Mn2FeNi2 (C2/m, No. 12) | DFT (r2SCAN) (remark: doubtful: it includes the strain energy of another functional's geometry) | E_mix (ref. Mn2Fe3 and Mn2Ni3, both R-3m) -56.99 meV/atom